Relaxed structures from a DFT study of these cases:
- N on O's site with added F near the interface of amorphous HfO2 on amorphous In2O3
- N on O's site near the interface of amorphous HfO2 on amorphous In2O3

They can include metastable forms and reference structures, such as a clean host or a free molecule. Learned potentials proposed many of the starting structures, and made any amorphous part.

A periodic cell (Hf40In52NO157, charge +1, net moment 2 μB), relaxed in r2SCAN:
250
Lattice="11 0 0 0 11 0 0 0 26.2338" pbc="T T T"
O 10.891 9.495 0.008
Hf 7.725 8.143 0.218
Hf 5.558 5.5 0.32
O 9.532 7.165 0.28
O 5.844 9.477 0.254
O 10.988 4.579 0.398
O 3.875 6.472 0.531
In 9.843 0.237 0.64
O 1.068 0.843 0.564
In 1.797 5.706 0.596
O 7.736 0.874 0.746
O 2.718 3.691 0.992
O 2.794 9.685 1.114
In 5.728 0.354 1.386
In 0.76 2.918 1.406
In 4.323 8.307 1.425
O 3.78 1.283 1.588
O 6.487 7.206 1.645
O 8.66 9.351 1.671
O 9.902 2 1.889
In 10.713 8.338 1.902
In 7.923 2.869 2.038
O 5.568 4.622 2.097
O 1.499 7.264 2.088
In 2.12 0.162 2.445
O 6.092 2.029 2.639
In 4.18 3.082 2.692
O 0.991 4.769 2.889
O 8.224 4.71 3.081
O 0.186 10.204 3.058
O 5.608 10.17 3.217
O 1.365 1.967 3.287
In 7.472 9.183 3.331
O 4.248 7.501 3.406
In 6.457 5.956 3.454
In 10.134 5.362 3.611
In 2.348 6.454 3.793
O 10.009 7.482 3.752
In 10.285 1.445 3.913
O 8.242 1.981 4.087
O 3.486 4.522 4.17
O 7.132 7.587 4.509
O 2.662 10.564 4.493
In 6.319 0.952 4.565
O 4.329 2.005 4.644
In 1.56 3.619 4.652
O 10.414 3.44 4.777
In 4.214 9.054 4.853
In 0.766 9.594 5.025
O 7.859 10.422 4.952
O 2.214 8.059 5.289
O 6.376 5.022 5.416
In 8.257 3.607 5.457
O 1.255 5.603 5.558
O 10.698 0.476 5.69
O 9.194 5.51 5.663
In 8.92 7.538 5.663
In 4.768 3.718 5.815
In 3.178 0.879 6.122
O 6.671 2.398 6.212
O 5.072 10.69 6.164
O 1.816 2.57 6.434
O 10.338 8.906 6.478
O 4.583 7.917 6.648
In 8.968 10.582 6.658
In 10.729 4.935 6.976
In 2.587 6.742 6.997
In 5.982 6.343 7.138
O 4.141 5.201 7.242
O 7.533 7.895 7.204
O 9.617 3.115 7.438
In 0.307 1.605 7.524
O 4.188 2.341 7.472
O 1.865 10.903 7.592
In 5.989 1.385 7.879
In 5.7 9.345 7.866
O 1.522 5.022 8.125
O 7.386 10.78 8.089
O 10.03 6.444 8.291
O 10.103 0.117 8.392
In 2.945 3.63 8.533
In 0.334 9.277 8.544
O 7.242 5.177 8.608
O 1.671 7.699 8.608
O 4.704 10.967 9.025
In 8.231 7.174 9.093
O 5.88 7.683 9.143
In 8.672 3.525 9.332
O 1.488 2.179 9.36
In 2.656 0.364 9.569
O 6.593 2.418 9.608
In 0.637 6.055 9.692
O 9.52 8.859 9.691
O 10.409 4.369 10.049
In 8.619 10.83 9.988
O 4.003 4.233 10.187
In 5.998 4.514 10.188
O 1.286 10.033 10.378
O 9.291 1.834 10.622
In 5.564 0.875 10.877
O 6.665 10.062 10.898
In 0.332 2.848 11.093
O 7.849 7.312 11.212
In 5.698 8.062 11.187
O 3.572 1.109 11.343
O 7.787 4.307 11.319
O 0.374 7.157 11.417
O 3.531 7.527 11.411
O 1.647 4.768 11.544
O 5.664 5.943 11.743
In 9.609 8.275 11.817
In 1.839 8.659 11.783
In 3.62 5.389 12.006
O 9.031 10.314 12.049
In 8.288 2.639 12.428
O 6.7 1.289 12.532
O 0.944 1.576 12.755
In 7.589 5.859 12.805
O 10.233 3.672 12.886
In 0.171 5.518 12.919
In 3.022 2.225 13.039
O 4.482 3.651 13.113
O 5.759 8.794 13.211
In 7.178 10.344 13.199
O 0.203 9.014 13.274
O 9.438 6.79 13.419
N 3.178 8.857 13.512
In 10.392 10.923 13.467
O 9.25 1.592 14.016
O 7.264 3.677 14.215
O 1.629 3.909 14.221
O 3.931 5.996 14.159
O 3.672 0.973 14.572
Hf 0.153 2.639 14.593
O 6.472 6.25 14.577
O 8.836 9.397 14.625
O 0.751 6.404 14.734
Hf 5.36 4.324 14.821
Hf 4.754 7.908 14.789
In 2.295 10.407 14.81
O 6.924 0.36 15.144
O 0.539 0.525 15.147
Hf 10.458 8.019 15.122
Hf 2.404 5.486 15.523
Hf 7.964 2.227 15.607
O 9.723 3.621 15.663
O 1.264 8.798 15.662
O 3.608 3.852 15.941
O 6.361 8.498 15.881
O 3.953 9.699 15.992
Hf 4.971 0.603 16.179
O 5.923 2.597 16.223
O 9.217 6.495 16.236
O 3.403 7.143 16.336
Hf 7.219 6.833 16.535
Hf 8.105 10.058 16.484
O 9.167 0.826 16.569
O 0.931 2.439 16.597
O 5.767 5.338 16.727
O 10.062 9.29 16.866
Hf 9.43 4.707 17.302
Hf 0.126 0.772 17.401
O 1.75 5.041 17.377
Hf 2.311 8.495 17.372
O 8.071 3.205 17.481
O 6.279 10.722 17.487
O 3.691 1.138 17.604
Hf 2.6 3.108 17.66
O 7.89 8.345 17.815
O 1.548 10.393 17.834
Hf 6.28 3.963 18.025
O 0.701 7.471 18.105
O 7.704 5.59 18.278
O 4.438 3.41 18.554
O 10.64 4.438 18.798
Hf 9.961 8.603 18.827
O 8.527 10.377 18.793
O 1.53 1.654 18.946
O 10.112 1.557 19.033
Hf 6.609 9.662 19.13
O 3.207 9.029 19.165
Hf 2.959 0.132 19.367
Hf 1.242 5.815 19.375
O 5.866 7.82 19.358
O 2.165 3.879 19.635
O 3.176 6.27 19.566
O 9.093 7.183 19.916
O 4.99 10.683 19.922
Hf 0.271 2.913 20.141
O 6.157 4.458 20.091
Hf 7.173 6.392 20.24
O 10.535 9.897 20.245
Hf 8.974 0.585 20.422
Hf 4.126 3.644 20.531
Hf 4.057 7.668 20.511
O 7.231 1.781 20.586
O 0.534 7.417 20.629
O 3.703 1.678 20.772
O 7.23 10.22 21.045
O 0.323 4.898 21.181
O 1.965 10.727 21.199
O 9.613 2.466 21.342
O 8.464 5.112 21.294
Hf 5.657 0.754 21.543
O 5.503 6.654 21.515
Hf 0.879 9.082 21.735
Hf 7.479 3.468 21.834
Hf 9.934 6.512 21.843
O 1.125 2.448 21.988
O 3.23 4.704 21.976
O 7.826 7.571 21.997
O 2.811 8.047 22.044
O 5.402 2.828 22.151
O 9.353 0.103 22.369
O 10.037 8.507 22.637
O 4.28 10.909 22.728
Hf 2.501 1.045 22.819
Hf 8.074 9.542 22.883
Hf 1.351 4.428 23.022
O 6.486 4.771 23.19
O 0.675 6.443 23.202
Hf 10.257 1.76 23.289
Hf 6.518 6.79 23.395
O 6.808 0.308 23.5
O 8.24 2.764 23.517
Hf 4.466 4.386 23.617
O 6.183 8.821 23.633
O 0.84 0.571 23.816
O 3.016 2.808 23.81
O 1.179 9.018 23.822
O 9.23 6.266 23.899
O 10.784 3.632 23.998
O 4.596 6.421 23.99
Hf 2.647 7.295 24.017
O 2.527 5.215 24.5
Hf 5.049 10.29 24.538
Hf 10.489 7.86 24.692
O 8.598 8.999 24.797
O 3.16 0.422 24.865
O 3.543 8.905 24.916
O 9.379 1.095 25.018
Hf 7.454 1.754 25.103
In 9.413 4.714 25.305
O 6.914 6.545 25.431
O 4.993 3.88 25.515
O 5.503 1.124 25.572
O 1.291 7.355 25.607
Hf 1.798 10.086 25.554
In 3.551 2.242 25.875
O 7.858 3.576 26.181

A periodic cell (Hf40In52NO157, charge +3), relaxed in r2SCAN:
250
Lattice="11 0 0 0 11 0 0 0 26.2338" pbc="T T T"
O 7.822 3.671 0.002
O 10.888 9.493 0.014
O 9.553 7.16 0.293
Hf 7.745 8.124 0.258
O 5.829 9.436 0.292
O 0.056 4.565 0.382
Hf 5.712 5.415 0.368
In 1.88 5.686 0.513
O 4.001 6.387 0.466
O 1.05 0.823 0.593
In 9.835 0.243 0.665
O 7.724 0.905 0.756
O 2.752 3.685 0.994
O 2.799 9.67 1.118
In 5.727 0.318 1.427
In 0.782 2.922 1.441
In 4.272 8.233 1.38
O 3.783 1.266 1.599
O 6.606 7.072 1.625
O 8.666 9.365 1.676
O 9.911 2.007 1.91
In 10.764 8.302 1.906
O 1.587 7.226 2.029
In 7.923 2.851 2.09
O 5.601 4.558 2.144
In 2.129 0.149 2.467
O 6.098 1.986 2.675
In 4.188 3.044 2.728
O 0.997 4.744 2.915
O 8.235 4.674 3.147
O 0.215 10.16 3.052
O 1.379 1.951 3.311
O 5.632 10.146 3.262
O 4.295 7.458 3.369
In 7.516 9.187 3.362
In 6.461 5.941 3.485
In 10.149 5.343 3.645
In 2.365 6.409 3.777
O 10.069 7.469 3.765
In 10.3 1.44 3.939
O 8.257 1.946 4.11
O 3.495 4.501 4.188
O 7.176 7.573 4.512
O 2.675 10.533 4.507
In 6.325 0.928 4.594
O 4.321 1.98 4.666
In 1.575 3.6 4.682
O 10.431 3.422 4.817
In 4.232 9.024 4.823
In 0.776 9.545 5.018
O 7.872 10.409 4.985
O 2.234 8.016 5.262
O 6.367 5.016 5.43
In 8.255 3.595 5.451
O 1.261 5.582 5.576
O 10.728 0.442 5.698
O 9.194 5.492 5.679
In 8.945 7.517 5.691
In 4.777 3.696 5.834
In 3.181 0.843 6.141
O 6.671 2.398 6.216
O 5.086 10.681 6.186
O 1.825 2.557 6.478
O 10.363 8.881 6.497
O 4.583 7.902 6.623
In 8.991 10.559 6.673
In 10.725 4.893 6.98
In 2.574 6.722 7.005
In 5.974 6.344 7.115
O 7.528 7.888 7.215
O 4.137 5.182 7.271
O 9.616 3.067 7.441
In 0.309 1.565 7.538
O 4.199 2.307 7.471
O 1.881 10.875 7.635
In 5.705 9.339 7.842
In 5.996 1.354 7.87
O 1.5 5.005 8.147
O 7.402 10.766 8.093
O 10.035 6.453 8.259
O 10.123 0.07 8.414
In 2.9 3.578 8.474
O 7.24 5.18 8.577
In 0.344 9.239 8.565
O 1.693 7.669 8.667
In 8.236 7.149 9.082
O 5.823 7.71 9.142
O 4.713 10.967 9.064
In 8.632 3.47 9.304
O 1.473 2.143 9.38
In 2.667 0.35 9.608
O 6.615 2.413 9.584
In 0.58 6.03 9.701
O 9.52 8.815 9.732
O 10.315 4.368 10.042
In 8.64 10.807 9.985
In 5.974 4.516 10.106
O 4.006 4.021 10.168
O 1.276 10.035 10.431
O 9.283 1.815 10.635
In 5.583 0.896 10.878
O 6.723 10.111 10.91
In 0.312 2.864 11.069
O 7.775 7.274 11.201
In 5.753 8.125 11.168
O 7.692 4.304 11.343
O 3.593 1.048 11.419
O 1.548 4.746 11.451
O 0.304 7.134 11.457
O 5.522 5.956 11.611
O 3.574 7.738 11.71
In 3.552 5.222 11.854
In 9.507 8.233 11.866
In 1.668 8.681 11.874
O 9.067 10.305 12.06
In 8.292 2.653 12.409
O 6.659 1.343 12.583
O 0.925 1.576 12.76
In 7.413 5.832 12.816
O 10.223 3.669 12.88
In 0.101 5.538 12.941
In 3.019 2.151 13.089
O 4.343 3.761 13.244
N 3.232 7.803 13.19
O 5.798 8.897 13.192
In 7.239 10.416 13.211
O 9.282 6.761 13.438
O 0.15 8.966 13.36
In 10.454 10.937 13.43
O 2.873 6.452 13.517
O 9.239 1.587 14.005
O 7.287 3.729 14.234
O 1.617 3.919 14.181
O 5.843 6.172 14.365
Hf 0.134 2.651 14.573
O 3.601 1.002 14.715
O 8.87 9.46 14.658
Hf 4.9 8.029 14.775
Hf 5.405 4.218 14.919
O 0.44 6.25 14.934
O 6.952 0.369 15.196
O 0.45 0.561 15.172
Hf 10.425 8.037 15.206
Hf 2.278 5.487 15.431
In 2.229 10.554 15.435
Hf 8.011 2.257 15.603
O 9.731 3.64 15.647
O 1.37 8.65 15.65
O 4.12 9.685 15.817
O 3.6 3.96 15.932
O 6.544 8.461 15.861
O 3.505 7.047 16.118
Hf 5.057 0.601 16.187
O 5.963 2.567 16.252
O 8.997 6.555 16.329
Hf 8.174 10.098 16.506
O 9.176 0.88 16.592
O 0.972 2.462 16.591
O 5.923 5.253 16.754
O 10.122 9.358 16.887
Hf 7.107 6.951 16.997
Hf 9.436 4.765 17.27
O 1.745 5.122 17.316
Hf 0.098 0.835 17.434
Hf 2.35 8.194 17.401
O 8.129 3.211 17.475
O 3.736 1.149 17.591
Hf 2.628 3.19 17.641
O 1.581 10.427 17.614
O 6.251 10.657 17.579
O 8.057 8.458 17.919
O 0.569 7.429 18.03
Hf 6.373 3.928 18.117
O 4.477 3.446 18.529
O 7.778 5.516 18.462
O 10.67 4.494 18.756
O 3.314 9.22 18.817
O 8.556 10.493 18.806
Hf 10.02 8.633 18.889
O 1.563 1.688 18.953
O 5.997 7.648 18.972
O 10.123 1.647 19.052
O 3.007 6.789 19.196
Hf 6.719 9.596 19.166
Hf 2.97 0.18 19.304
Hf 1.232 5.87 19.366
O 2.234 3.982 19.583
O 8.996 7.326 19.999
Hf 0.286 2.978 20.141
O 6.129 4.451 20.171
O 10.6 10.007 20.231
O 4.981 10.133 20.265
Hf 7.169 6.386 20.362
Hf 4.092 8.031 20.372
Hf 9.008 0.635 20.452
Hf 4.2 3.551 20.53
O 0.447 7.51 20.54
O 3.968 1.552 20.566
O 7.221 1.785 20.606
O 0.347 4.938 21.148
O 7.349 10.226 21.06
O 2.011 10.772 21.171
O 8.524 5.098 21.284
O 9.646 2.498 21.378
O 5.484 7.003 21.37
Hf 5.728 0.646 21.616
Hf 0.882 9.145 21.724
O 1.234 2.492 21.916
Hf 7.473 3.486 21.853
O 3.277 4.694 21.896
Hf 9.938 6.541 21.864
O 2.792 8.144 21.883
O 7.847 7.52 22.119
O 5.396 2.798 22.214
O 9.385 0.133 22.406
O 10.045 8.54 22.641
O 4.265 0.001 22.803
Hf 2.475 1.063 22.865
Hf 8.127 9.564 22.923
Hf 1.391 4.444 22.977
O 6.423 4.923 22.992
O 0.791 6.513 23.064
Hf 10.232 1.8 23.34
Hf 6.375 6.921 23.41
O 6.825 0.38 23.493
O 8.22 2.876 23.577
Hf 4.463 4.404 23.582
O 6.174 8.939 23.6
O 0.817 0.631 23.83
O 3.016 2.835 23.802
O 4.487 6.481 23.799
O 1.196 9.083 23.797
O 9.415 6.263 23.939
Hf 2.607 7.338 23.922
O 10.831 3.668 23.961
O 2.534 5.238 24.468
Hf 5.018 10.316 24.588
Hf 10.501 7.901 24.709
O 8.603 9.009 24.823
O 3.127 0.454 24.915
O 3.539 8.92 24.894
O 9.351 1.161 25.052
Hf 7.42 1.821 25.146
In 9.46 4.72 25.338
O 5.075 3.877 25.446
O 6.891 6.585 25.359
O 5.5 1.12 25.607
O 1.313 7.365 25.563
Hf 1.797 10.093 25.597
In 3.586 2.268 25.886

A periodic cell (Hf40In52NO157, charge +4, net moment 1 μB), relaxed in r2SCAN:
250
Lattice="11 0 0 0 11 0 0 0 26.2338" pbc="T T T"
O 10.866 9.455 0.009
Hf 7.716 8.105 0.215
Hf 5.587 5.439 0.335
O 9.522 7.137 0.305
O 5.838 9.452 0.264
O 1.067 0.764 0.549
O 10.97 4.535 0.456
In 1.839 5.6 0.507
In 9.786 0.178 0.624
O 3.887 6.396 0.563
O 7.72 0.86 0.735
O 2.711 3.62 0.976
In 0.755 2.784 1.241
O 2.702 9.547 1.178
In 5.754 0.318 1.401
In 4.351 8.268 1.369
O 3.803 1.224 1.587
O 6.492 7.169 1.645
O 8.635 9.35 1.672
O 9.899 1.948 1.851
In 10.658 8.361 1.894
In 7.935 2.859 2.032
O 5.601 4.566 2.11
O 1.483 7.215 2.082
In 2.138 0.146 2.441
O 6.126 1.99 2.653
In 4.208 3.03 2.693
O 1.096 5.076 2.85
O 8.261 4.723 3.007
O 0.204 10.209 3.044
O 1.402 2.041 3.194
O 5.628 10.165 3.26
In 6.508 5.922 3.443
O 4.271 7.526 3.379
In 7.477 9.164 3.353
In 10.136 5.394 3.548
O 10.044 7.511 3.748
In 10.336 1.476 3.869
In 2.474 6.477 3.85
O 8.295 2.012 4.108
O 3.542 4.499 4.158
O 7.176 7.549 4.512
O 2.688 10.592 4.485
In 6.373 0.961 4.582
O 10.504 3.505 4.643
In 1.619 3.656 4.6
O 4.386 1.988 4.659
In 4.248 9.082 4.825
In 0.797 9.608 4.999
O 7.872 10.417 4.973
O 2.251 8.09 5.292
O 6.429 4.983 5.408
In 8.304 3.606 5.486
O 9.241 5.513 5.619
O 1.355 5.612 5.569
O 10.753 0.52 5.651
In 8.966 7.544 5.673
In 4.817 3.687 5.832
In 3.235 0.88 6.124
O 5.122 10.683 6.2
O 6.729 2.367 6.257
O 1.9 2.606 6.381
O 10.374 8.942 6.458
O 4.624 7.89 6.595
In 9.018 10.628 6.63
In 10.791 4.987 6.93
In 2.657 6.758 7.01
In 6.028 6.329 7.098
O 4.192 5.181 7.241
O 7.552 7.922 7.183
O 9.675 3.159 7.377
In 0.393 1.667 7.461
O 4.233 2.301 7.517
O 1.951 10.923 7.595
In 5.774 9.337 7.782
In 6.049 1.388 7.955
O 1.556 5.038 8.124
O 10.043 6.501 8.221
O 7.486 10.789 8.199
O 10.23 0.16 8.3
In 2.991 3.65 8.515
In 0.394 9.287 8.478
O 7.247 5.206 8.614
O 1.72 7.719 8.614
In 8.242 7.203 9.076
O 5.897 7.721 9.091
O 4.818 10.912 9.135
O 1.518 2.212 9.324
In 8.69 3.581 9.277
In 2.686 0.397 9.571
O 6.705 2.433 9.63
In 0.633 6.086 9.641
O 9.545 8.91 9.647
In 8.899 10.975 9.895
O 10.39 4.439 10.039
O 4.009 4.231 10.197
In 6.006 4.46 10.194
O 1.26 10.082 10.356
O 9.412 1.91 10.595
In 5.531 0.705 10.987
In 0.39 2.928 11.046
In 5.494 7.899 11.086
O 7.779 7.356 11.177
O 3.564 1.167 11.345
O 7.804 4.365 11.315
O 0.288 7.147 11.368
O 3.418 7.417 11.391
O 1.603 4.754 11.557
In 1.786 8.599 11.664
O 5.621 5.909 11.777
In 9.545 8.297 11.773
O 6.065 9.761 11.78
O 9.007 10.364 11.938
In 3.564 5.355 12.009
O 6.807 1.302 12.423
In 8.33 2.698 12.391
O 0.936 1.603 12.707
In 7.555 5.889 12.791
O 10.228 3.676 12.892
In 0.093 5.543 12.867
In 3.008 2.179 13.095
In 10.542 0.012 13.218
O 4.414 3.668 13.157
O 0.171 9.028 13.197
N 3.144 9.619 13.22
In 7.332 10.461 13.296
O 9.39 6.833 13.393
O 4.183 9.01 13.526
O 9.215 1.549 13.968
O 7.22 3.697 14.212
O 1.622 3.84 14.248
O 3.829 6.049 14.252
O 6.411 6.298 14.545
Hf 0.099 2.625 14.594
O 8.756 9.382 14.601
O 3.648 0.978 14.691
O 0.693 6.374 14.689
Hf 5.319 4.352 14.829
O 0.413 0.526 15.096
Hf 10.459 8.044 15.059
O 6.888 0.396 15.151
Hf 4.599 7.795 15.213
In 2.211 10.552 15.254
Hf 2.296 5.397 15.528
Hf 7.947 2.271 15.588
O 1.325 8.692 15.597
O 9.694 3.613 15.661
O 6.345 8.505 15.81
O 3.583 3.856 15.979
O 3.903 9.604 16.135
Hf 4.99 0.666 16.242
O 5.898 2.614 16.236
O 9.247 6.49 16.209
Hf 7.281 6.836 16.494
Hf 8.101 10.084 16.484
O 9.116 0.859 16.578
O 0.9 2.387 16.603
O 3.341 7.029 16.565
O 5.749 5.41 16.704
O 10.065 9.313 16.822
Hf 9.433 4.706 17.318
Hf 0.037 0.778 17.435
O 1.62 4.986 17.373
O 8.034 3.241 17.464
Hf 2.204 8.448 17.464
O 6.279 10.717 17.489
O 3.678 1.152 17.642
O 1.578 10.433 17.643
Hf 2.561 3.09 17.691
O 7.862 8.355 17.764
Hf 6.249 4.016 18.017
O 0.603 7.438 18.131
O 7.701 5.623 18.247
O 4.409 3.448 18.548
Hf 9.898 8.597 18.809
O 8.517 10.36 18.787
O 10.579 4.413 18.853
O 1.479 1.611 18.97
O 10.054 1.57 19.046
Hf 6.586 9.646 19.137
O 3.066 9.039 19.224
O 5.83 7.814 19.337
Hf 2.935 0.133 19.4
Hf 1.192 5.78 19.417
O 3.115 6.287 19.549
O 2.137 3.855 19.646
O 9.044 7.209 19.926
O 4.96 10.633 19.927
O 6.147 4.458 20.076
Hf 0.237 2.89 20.174
O 10.567 9.876 20.187
Hf 7.148 6.389 20.254
Hf 8.936 0.574 20.435
Hf 4.117 3.627 20.535
Hf 4.026 7.66 20.511
O 7.211 1.761 20.59
O 3.702 1.657 20.749
O 0.512 7.365 20.666
O 7.22 10.197 21.041
O 0.301 4.86 21.213
O 1.942 10.725 21.222
O 8.45 5.098 21.276
O 9.586 2.444 21.364
O 5.475 6.654 21.506
Hf 5.64 0.732 21.55
Hf 0.863 9.058 21.729
Hf 7.472 3.454 21.837
Hf 9.91 6.491 21.862
O 1.103 2.418 22.012
O 3.211 4.679 21.983
O 7.808 7.54 22.019
O 5.388 2.812 22.144
O 2.792 8.034 22.05
O 9.355 0.066 22.359
O 10.028 8.483 22.638
O 4.259 10.893 22.735
Hf 2.471 1.013 22.848
Hf 8.064 9.517 22.892
Hf 1.336 4.392 23.04
O 6.468 4.76 23.174
O 0.668 6.409 23.228
Hf 10.242 1.73 23.302
Hf 6.478 6.777 23.401
O 6.793 0.295 23.485
O 8.233 2.763 23.526
Hf 4.46 4.354 23.616
O 6.169 8.807 23.638
O 0.82 0.538 23.845
O 3.015 2.775 23.818
O 1.168 8.983 23.831
O 9.237 6.232 23.918
O 10.793 3.587 24.047
O 4.562 6.393 23.975
Hf 2.632 7.27 24.014
O 2.511 5.179 24.53
Hf 5.034 10.267 24.535
Hf 10.484 7.821 24.698
O 8.591 8.966 24.8
O 3.146 0.371 24.891
O 9.351 1.065 25.015
O 3.539 8.86 24.95
Hf 7.432 1.744 25.096
In 9.405 4.681 25.321
O 6.896 6.522 25.426
O 5.005 3.841 25.508
O 5.498 1.087 25.57
O 1.289 7.322 25.635
Hf 1.783 10.029 25.564
In 3.59 2.195 25.865
O 7.833 3.569 26.185

A periodic cell (Hf40In52NO157, charge +2, net moment 1 μB), relaxed in r2SCAN:
250
Lattice="11 0 0 0 11 0 0 0 26.2338" pbc="T T T"
Hf 7.728 8.125 0.205
Hf 5.619 5.456 0.307
O 9.537 7.162 0.275
O 5.83 9.46 0.275
O 10.963 4.582 0.395
In 1.813 5.67 0.519
O 3.913 6.407 0.509
O 1.043 0.847 0.567
In 9.822 0.232 0.656
O 7.715 0.892 0.758
O 2.703 3.673 0.988
O 2.764 9.687 1.104
In 4.265 8.278 1.321
In 5.714 0.342 1.397
In 0.736 2.91 1.38
O 3.774 1.28 1.593
O 6.533 7.146 1.606
O 8.664 9.374 1.639
O 9.88 2.01 1.91
In 10.746 8.327 1.852
In 7.895 2.87 2.03
O 1.529 7.229 2.029
O 5.602 4.587 2.091
In 2.107 0.167 2.432
O 6.093 2.007 2.663
In 4.199 3.074 2.679
O 0.958 4.747 2.877
O 0.201 10.177 3.027
O 8.185 4.686 3.164
O 1.337 1.965 3.282
O 4.301 7.475 3.338
In 7.488 9.229 3.296
O 5.617 10.194 3.257
In 6.345 6.017 3.442
In 10.117 5.384 3.562
In 2.381 6.442 3.721
O 10.001 7.492 3.695
In 10.279 1.496 3.939
O 8.239 1.993 4.11
O 3.511 4.531 4.133
O 7.098 7.636 4.465
O 2.69 10.58 4.481
In 6.336 0.963 4.601
In 1.593 3.622 4.598
O 4.35 2.019 4.655
In 4.248 9.058 4.783
O 10.42 3.484 4.873
In 0.786 9.596 4.978
O 7.878 10.418 4.968
O 2.249 8.066 5.195
In 8.159 3.719 5.332
O 6.336 5.067 5.405
O 1.303 5.624 5.499
O 9.183 5.575 5.645
In 8.887 7.597 5.579
O 10.736 0.493 5.68
In 4.768 3.711 5.833
In 3.221 0.886 6.112
O 5.114 10.701 6.163
O 6.695 2.434 6.258
O 1.891 2.616 6.393
O 10.349 8.907 6.443
O 4.592 7.921 6.602
In 8.996 10.606 6.651
In 10.771 4.895 6.811
In 2.621 6.744 6.894
O 4.126 5.207 7.214
In 5.975 6.355 7.163
O 7.542 7.947 7.158
In 0.37 1.698 7.49
O 4.213 2.321 7.515
O 9.787 3.189 7.619
O 1.935 10.945 7.584
In 5.719 9.397 7.79
In 6.053 1.458 7.994
O 1.486 5.026 8.089
O 7.476 10.829 8.207
O 10.206 0.176 8.314
O 9.793 6.068 8.439
O 1.589 7.717 8.414
In 0.431 9.402 8.444
In 2.964 3.675 8.523
O 7.163 5.218 8.644
In 8.16 7.307 9.087
O 5.92 7.783 9.096
O 4.787 10.916 9.118
O 1.516 2.214 9.333
In 8.998 4.069 9.382
In 0.605 6.202 9.532
In 2.718 0.423 9.57
O 9.605 8.876 9.603
O 6.475 2.31 9.808
In 8.889 0.062 9.918
O 4.025 4.322 10.134
In 6.037 4.368 10.227
O 1.328 10.048 10.29
O 10.656 4.613 10.536
O 9.441 2.028 10.564
In 5.48 0.782 11.038
In 0.447 2.768 11.137
O 3.436 7.282 11.147
In 5.474 7.909 11.114
O 7.819 7.418 11.2
O 7.893 4.385 11.284
O 3.503 1.217 11.37
O 0.47 7.114 11.371
In 1.927 8.608 11.631
In 9.658 8.285 11.731
O 6.064 9.802 11.709
O 5.704 5.904 11.77
O 9.033 10.356 11.894
O 1.875 4.259 11.955
In 3.652 5.345 12.004
O 6.86 1.295 12.44
In 8.369 2.695 12.408
In 0.156 5.426 12.747
O 0.897 1.471 12.814
In 7.603 5.919 12.788
O 10.247 3.601 13.013
In 2.939 2.362 13.087
O 4.56 3.641 13.136
O 0.181 8.992 13.201
N 3.106 9.43 13.191
O 9.466 6.787 13.331
In 7.313 10.438 13.26
O 4.246 8.794 13.446
In 10.43 10.912 13.401
O 9.186 1.502 14.016
O 7.269 3.679 14.232
O 3.87 5.987 14.24
O 1.635 3.737 14.45
O 6.444 6.285 14.547
O 8.802 9.424 14.54
O 0.748 6.334 14.6
O 3.658 1.066 14.651
Hf 0.101 2.551 14.667
Hf 5.356 4.319 14.833
In 2.277 10.465 14.884
Hf 10.497 7.966 15.021
O 6.863 0.352 15.144
Hf 4.651 7.778 15.145
O 0.466 0.458 15.21
Hf 2.325 5.393 15.531
Hf 7.932 2.22 15.612
O 1.289 8.71 15.61
O 9.678 3.542 15.714
O 6.409 8.504 15.765
O 3.635 3.867 16.019
O 3.883 9.626 16.08
Hf 4.931 0.624 16.196
O 5.903 2.591 16.24
O 9.245 6.428 16.186
Hf 7.295 6.813 16.5
O 3.356 7.05 16.509
Hf 8.083 10.037 16.465
O 9.114 0.801 16.59
O 0.872 2.383 16.685
O 5.774 5.402 16.717
O 10.015 9.208 16.796
Hf 9.422 4.66 17.331
O 1.647 4.986 17.378
Hf 2.229 8.494 17.409
Hf 0.059 0.74 17.451
O 8.023 3.194 17.51
O 6.262 10.688 17.474
O 3.645 1.118 17.63
Hf 2.571 3.072 17.685
O 7.841 8.324 17.785
O 1.489 10.365 17.845
Hf 6.244 3.987 18.016
O 0.65 7.437 18.118
O 7.712 5.596 18.256
O 4.423 3.383 18.569
Hf 9.927 8.585 18.8
O 8.521 10.34 18.788
O 10.594 4.413 18.854
O 1.493 1.608 19.008
O 10.057 1.562 19.056
Hf 6.585 9.655 19.129
O 3.152 9.01 19.195
Hf 2.928 0.114 19.396
Hf 1.214 5.781 19.387
O 5.839 7.819 19.355
O 2.143 3.849 19.641
O 3.153 6.228 19.567
O 9.075 7.184 19.908
O 4.971 10.676 19.918
O 6.147 4.459 20.075
Hf 0.245 2.887 20.168
Hf 7.16 6.388 20.229
O 10.535 9.871 20.216
Hf 8.943 0.568 20.434
Hf 4.112 3.635 20.537
Hf 4.033 7.635 20.5
O 7.217 1.772 20.598
O 0.527 7.375 20.641
O 3.687 1.665 20.788
O 7.215 10.218 21.044
O 0.311 4.87 21.206
O 1.946 10.716 21.226
O 8.447 5.106 21.283
O 9.587 2.45 21.37
Hf 5.635 0.749 21.54
O 5.49 6.632 21.499
Hf 0.863 9.059 21.716
Hf 7.473 3.46 21.839
Hf 9.924 6.494 21.841
O 1.101 2.425 22.013
O 3.209 4.692 21.983
O 7.808 7.566 21.987
O 2.802 8.034 22.037
O 5.39 2.827 22.147
O 9.352 0.082 22.373
O 10.028 8.489 22.623
O 4.271 10.897 22.734
Hf 2.485 1.031 22.832
Hf 8.065 9.527 22.882
Hf 1.339 4.409 23.033
O 6.474 4.764 23.19
O 0.669 6.431 23.21
Hf 10.245 1.744 23.307
Hf 6.493 6.787 23.374
O 6.8 0.309 23.509
O 8.23 2.777 23.539
Hf 4.458 4.376 23.615
O 6.174 8.817 23.637
O 3.003 2.802 23.813
O 1.174 9.014 23.802
O 0.831 0.563 23.855
O 9.232 6.252 23.889
O 10.778 3.612 24.017
O 4.574 6.413 23.961
Hf 2.639 7.291 23.999
O 2.513 5.208 24.518
Hf 5.04 10.285 24.538
Hf 10.487 7.847 24.674
O 8.598 8.986 24.784
O 3.155 0.413 24.867
O 3.537 8.888 24.932
O 9.354 1.091 25.035
Hf 7.43 1.749 25.103
In 9.392 4.699 25.289
O 6.92 6.54 25.396
O 4.994 3.852 25.504
Hf 1.771 10.087 25.53
O 5.49 1.105 25.584
O 1.29 7.365 25.598
In 3.543 2.232 25.871
O 7.813 3.608 26.195
O 10.877 9.498 26.224
